DFT results

YMo2SbO9 (C2/c); r2SCAN shifted to the HSE06 gap; direct optical absorption onset E_onset at 1 μm⁻¹: 4.34 eV; calculated absorption onset relative to the band gap: 0.12 eV; direct optical absorption onset E_onset at 10 μm⁻¹: 4.57 eV; optical absorption coefficient for vertical transitions at a wavelength of 589 nm: 0.00 per μm; maximum theoretical PV efficiency for a 0.5-micrometer-thick absorber (direct absorption only): 0.0 %
Zr5Sn4 (P63/mcm); r2SCAN meta-GGA; elastic stiffness constant C11: 207 GPa; elastic stiffness constant C12: 72.6 GPa; elastic stiffness constant C13: 56.8 GPa; elastic stiffness constant C33: 212 GPa; elastic stiffness constant C44: 64.6 GPa